When MnSn2 (101) [I4/mcm] (slab thickness = 8.2 Å) is calculated with DFT (PBEsol), the mean nearest-neighbour (NN) spacing is 2.655 Å, the distance between the top and bottom atomic planes of the slab is 6.825 Å and the closest atom–atom distance is 2.595 Å.
When BP (11-20) [R-3m] (slab thickness = 4.8 Å) is calculated with DFT (PBE), the mean nearest-neighbour (NN) spacing is 1.797 Å, the distance between the top and bottom atomic planes of the slab is 3.470 Å and the closest atom–atom distance is 1.658 Å.